PBEsol ΔSCF on r2SCAN+rVV10 geometries predicts that a surface Zn atom (bonded to 2 O and F, and to F of the adsorbate; 2.6 Å below the adsorbate-free surface's top heavy atom) beside intact adsorbed MoF6 on fluorinated ZnO(10-10) (wurtzite) with F at 11.9 per nm² (coverage 0.75 per nm²) (remark: its lab check passed, but had no case like this; the surface is metastable, as it has a lower form; partly dissociated, with a bond stretched by over 18%; at best metastable, as a reacted form is lower; a bond of the surface opens) has a ΔBE(Zn 2p3/2) vs. the substrate peak of 0.82 eV.